hybrid DFT (HSE06) gives PbHg2ZnTe4 (Pmm2) a theoretical band gap of 0.73 eV.
hybrid DFT (HSE06) predicts that pyrochlore Cd$_2$Nb$_2$O$_7$ has a theoretical band gap of 3.55 eV.
DFT (LDA) gives antiperovskite Ca$_3$SnO (Pm$\bar{3}$m, #221) a theoretical band gap of 0.00 eV.
DFT (r2SCAN) predicts that monoclinic CsRbOsO$_2$F$_4$ (Cm, #8) (+3% (001) biaxial strain, out-of-plane dimension fixed) has a theoretical band gap of 1.68 eV.
hybrid DFT (HSE06) gives PdP2 (C2/c) (-1.6% uniaxial strain along [001]) a theoretical band gap of 1.06 eV. When unstrained PdP2 (C2/c) is measured, the band gap is 0.65 eV.
vdW-DF2 gives orthorhombic LuSi (Cmcm, #63) a theoretical band gap of 0.00 eV. Measurements on it find a band gap of 0 eV (metallic, no gap).
MVS gives Ni2CuSn (I4/mmm) a theoretical band gap of 0.00 eV.
DD-PBE0 predicts that tetragonal AsGaO$_2$S (P4mm, #99) has a theoretical band gap of 1.61 eV.
WC predicts that tetragonal CdZnSi$_2$As$_4$ (I$\bar{4}$, #82) (+2% (100) biaxial strain) has a theoretical band gap of 0.56 eV.
PBEsol+DMFT predicts that orthorhombic TaNbV$_2$N$_4$ (Pmm2, #25) has a theoretical band gap of 0.00 eV.
DFT (LDA) gives cubic IrPdSi (F$\bar{4}$3m, #216) a theoretical band gap of 0.00 eV.
r²SCANh gives β-Ge$_3$N$_4$ (P6$_3$/m, #176) a theoretical band gap of 3.59 eV.
HSE12 gives monoclinic MgAu$_2$SiSSe$_3$ (Cm, #8) a theoretical band gap of 1.45 eV.
DFT (r2SCAN) gives In2GaAl2As5 (I-4m2) a theoretical band gap of 1.00 eV.
DD-RSH-CAM gives monoclinic MgAl$_2$Se$_3$S (Cm, #8) a theoretical band gap of 3.65 eV.
DFT (PBEsol) gives monoclinic BaSrSb$_2$As$_2$ (Pm, #6) a theoretical band gap of 0.00 eV.
SCAN+rVV10 gives rhombohedral TaNiSi$_4$ (R$\bar{3}$m, #166) a theoretical band gap of 0.00 eV.
hybrid DFT (HSE06) predicts that trigonal Hf$_2$CrN (P$\bar{3}$m1, #164) has a theoretical band gap of 0.00 eV.
DD-RSH-CAM gives orthorhombic Sr$_2$Ag$_2$AsPO$_8$ (Amm2, #38) (remark: doubtful: the differences between the cells may be largely numerical noise or rounding) a theoretical band gap of 5.47 eV.
HISS gives monoclinic GaBNSb (Cm, #8) a theoretical band gap of 0.00 eV.
vdW-DF-cx gives BAl2N3 (Cc) a theoretical band gap of 2.91 eV.
N12-SX gives triclinic Ba$_2$HfZrSi$_2$O$_{10}$ (P$\bar{1}$, #2) a theoretical band gap of 6.13 eV.
DFT (r2SCAN) gives monoclinic Rb$_3$NaAuICl$_2$ (Pm, #6) a theoretical band gap of 3.39 eV.
DFT (r2SCAN) predicts that monoclinic MgHfO$_3$ (C2/m, #12) has a theoretical band gap of 3.72 eV.
r²SCAN0 predicts that Ca3Ga2Sb4 (C2/c) (remark: doubtful) has a theoretical band gap of 1.13 eV.
DFT (PBEsol) gives tetragonal HfAlC$_2$ (P4/mmm, #123) ([001] axis strained uniaxially by -2.4%) a theoretical band gap of 0.00 eV.
N12 gives chalcopyrite AgGaS$_2$ ([001] axis strained uniaxially by +1.5%) a theoretical band gap of 1.43 eV. In experiments on unstrained AgGaS2 (chalcopyrite, I-42d), the band gap is 2.7 eV (298 K).
hybrid DFT (HSE06) predicts that tetragonal YTiAl (P4/nmm, #129) (in the unit cell of YHfAl) has a theoretical band gap of 0.00 eV.
r²SCAN+rVV10 predicts that rhombohedral InGeS (R$\bar{3}$m, #166) has a theoretical band gap of 0.65 eV.
DFT (r2SCAN) gives In5PAs3Sb (Imm2) (remark: doubtful: the gap is so narrow that the bands may be crossed or inverted) a theoretical band gap of 0.05 eV.
hybrid DFT (HSE06) predicts that zinc-blende AlN has a theoretical band gap of 4.58 eV. As measured, it has a band gap of 5.34 eV (zincblende).
rVV10 gives monoclinic Mg$_2$TeS (Cm, #8) a theoretical band gap of 1.39 eV.